First-principles data

Q: What does HSE06 give for Si at the Ga site near the cation-terminated In$_{0.5}$Ga$_{0.5}$As(001) interface with Al$_2$O$_3$ on top (3.7 Å into the In$_{0.5}$Ga$_{0.5}$As from interface 1, its upper cation-terminated (001) face against Al$_2$O$_3$) (remark: one site in one model; shallow levels aren't counted)?
A: The lowest-energy charge state over the entire In$_{0.5}$Ga$_{0.5}$As bandgap is 1 e.

Q: What does LAK on r²SCAN geometries give for a Ga atom (bonded to 4 O; 3.15 Å from the defect) at an O vacancy holding one H (charge +1; as H on metal; the missing O was bonded to 2 Ga and 1 Zn; nearest metals Ga at 1.6 Å, Zn at 2.4 Å, Ga at 2.4 Å, Ga at 3.1 Å and Ga at 3.1 Å) in a-GaZnO (Ga:Zn = 2:1) (remark: such values missed their lab check; a learned potential made the glass)?
A: The ⁷¹Ga quadrupole coupling C_Q (eQV_zz/h) is 15.9 MHz.

Task: estimate the optB88-vdW on rev-vdW-DF2 geometries result for an ordered monolayer of the phosphonic acid C12H24F3O3P (R-PO(OH)2 → RPO3H* + H*, R = 12,12,12-trifluorododecyl, H* on a surface anion) on unfunctionalized AlN(10-10) (remark: not checked against measurements; a small difference, which magnifies errors; at one density or more, protons moved, so the layer isn't quite the equation's product; at one density or more, the molecules pull a cation off the surface, and may etch it).
Answer: reaction energy per additional molecule as coverage goes from 3.24 to 4.32 nm⁻² (negative if favourable) -4.5 eV

Q: What does r²SCAN+rVV10 give for Zr(NMe2)4 adsorbed on α-cristobalite SiO2(101) with 4.9 F per nm² (coverage 0.61 per nm², intact) (remark: at best metastable, as a reacted form is lower in r2SCAN+rVV10)?
A: The surface distortion energy is 3.40 eV, the adsorbate preparation energy is 1.07 eV, the interaction energy of the deformed adsorbate and surface is -5.40 eV and the E$_{ads}$,nl (nonlocal dispersion part of the adsorption energy) is -0.71 eV.

Task: estimate the RPBE on r²SCAN geometries result for gallium at an interstitial site (Ga$_{\mathrm{i}}$) in cubic NiSi$_2$ [Fm-3m] (remark: not checked against measurements; it pushes an atom of Si off its site).
Answer: Ga defect formation energy (reference: elemental bulk Ga) 3.46 eV

Task: estimate the r²SCAN result for Pd migration by the vacancy mechanism in TaSi2 [P6222] (on Ta's site, paired with a vacancy of Ta).
Answer: QTAIM charge of Pd in the ground-state configuration -0.58 e, m_Pd, lowest-energy state 0 μ_B, relaxation volume in the lowest-energy state -5.4 Å³, d$_{min}$(Pd-Si) in the lowest-energy configuration 2.55 angstrom and d$_{min}$(Pd-Ta) in the lowest-energy configuration 3.22 angstrom

Task: estimate the RPBE+D4 result for diffusion of the interstitial N along the coincidence interface of NiAl(110) with two sheets of graphene (near-coincidence match of 9:20 surface cells, in-plane rotation 30°, misfit accommodated by straining graphene 0.8% and -1.2%) (remark: the same calculation in r2SCAN missed its lab check; an idealized interface).
Answer: segregation energy relative to the same defect in bulk NiAl (negative = favourable) -1.62 eV

Q: What does r²SCAN on HSE06 geometries give for a rhodium dopant on a zinc site (RhZn) in wurtzite ZnO [P6$_3$mc] (charge +2, spin 1/2, about Cs symmetry, nucleus: O with 4 Zn at 1.94 to 1.98 Å, 4.95 Å from the atom with the most spin, mean of 2 alike)?
A: The quadrupolar coupling constant χ of oxygen-17 is -0.46 MHz and the spin density integrated over the atom's Voronoi cell is 0.010 electrons.